Calculated properties

r2SCAN+SOC run on In3Sb2 in P-3m1 finished: mean atomic volume = 31.1 A^3/atom
DFT (PBEsol) run on MgTa2Pd9 in P4/mmm finished: average DOS within approximately ±0.4 eV of the Fermi level = 0.458 states/eV per atom
DFT (PBEsol) run on tetragonal Mn₂FeCo(100) in No. 119, 3.5 Å film finished: mean nearest-neighbour (NN) spacing = 2.319 Å, extent of the slab's atomic coordinates along the surface normal = 2.714 Å, min. internuclear distance = 2.193 Å
OFR2 run on orthorhombic Cr₃C₂ in No. 63, tin atom occupying a chromium lattice site (site 1 of 2), 1 in 18 (remark: doubtful: it includes the strain energy of another functional's geometry) finished: substitutional energy = 5.00 eV
DFT (PBEsol) run on ScZr2P in Cmcm, B substituting for P, 1 in 6 finished: substitutional energy = 2.69 eV
DFT-LDA run on BiAsSe3, sheet (remark: doubtful) finished: CBM depth below vacuum = 5.27 eV
AM05 run on Co3PtCu3 in R3m, (11-20) surface, 6.4 Å film finished: workfunction = 4.27 eV
DFT-LDA run on tetragonal BaSr₃Sb₂O in No. 107 finished: hole effective mass (harmonic mean over directions) = 0.193 m0, isotropic shear modulus μ (Hill approximation) = 27.22 GPa, modulus of elasticity (Hill average) = 67.94 GPa, elastic tensor component C11 = 92.84 GPa, elastic tensor component C12 = 27.08 GPa, elastic tensor component C13 = 25.79 GPa
DFT-LDA run on tetragonal SrCaIr₂Si₂ in No. 99, neutral silicon vacancy (site 1 of 2), 24-atom cell, from the pure elements (remark: doubtful: it includes the strain energy of another functional's geometry) finished: E_form = 3.47 eV
r2SCAN meta-GGA run on Pb2RuBiO6, (001) film, about 8 Å thick (on the ordered crystal's own axes), with Ba for the outermost Pb finished: maximum local spin moment = 1.939 Bohr magnetons
HSE06 hybrid DFT run on tetragonal Ta₂WSi₂(100) in No. 127, 13.1 Å film finished: workfunction = 4.55 eV
PET-OMat-S (machine-learned potential) run on rhombohedral ScPdCuNi₃ in No. 160 finished: ΔHf = -0.37 eV atom⁻¹